Computed values

PBEsol predicts that a (100)-oriented NbGaSr2O6 surface (I4/m) (5.5 Å thick film) has a VBM depth below vacuum of 5.03 eV. HSE06 predicts that the (11-20) surface of TlCrVI6 (P312) (14.2 Å film) has a VBM depth below vacuum of 5.86 eV. PBEsol gives a (100)-oriented SnIn2ZnSb4 surface (I-42m) (16.0 Å thick film) a VBM depth below vacuum of 4.87 eV. HSE06 gives the (100) surface of Zr2TiGeO8 (Imm2) (9.9 Å film) a VBM depth below vacuum of 7.88 eV.